Compound, Symmetry, System, Method, Remark, Core-level Sr 3d binding-energy shift (relative to Sr on La's site at charge -1) [eV]
hexagonal La2O3, P-3m1, "F on O's site next to Sr on La's site, charge 0, on the O site with 6 La at 2.73 Å, atom: Sr with 6 O at 2.40 to 2.85 Å and 1 F at 2.80 Å, part of the defect", PBEsol ΔSCF on r²SCAN geometries, "such values missed their lab check, which had only other elements", 0.22